Simulation summary

crystal & system & functional & remark & E$_b$ of the pristine domain wall (same wall area) [eV] \\
\hline
F in place of O at the head-to-tail 90° domain wall on (101) in tetragonal PbTiO3 & charge +1, defect at (0.5, 0.5, 0) of the non-polar parent's cell, one defect per 89 Å² of wall & r2SCAN on r2SCAN+rVV10 geometries & not checked against measurements; a lower bound & 0.047 \\
Al in place of Hf paired with a vacancy of O at the 180° domain wall on (100) in polar orthorhombic (Pca21) Hf0.5Zr0.5O2 & with the tetragonal pattern reversed and the polar layers in register, cations ordered in planes that alternate along c, charge +1, defect at (0, 0, 0) and (-0.25, -0.25, 0.25) of the non-polar parent's cell, 3-fold O site, one defect per 51 Å² of wall, wall moving with oxygen crossing the cation plane & LDA on r2SCAN+rVV10 geometries & not checked against measurements & 0.138 \\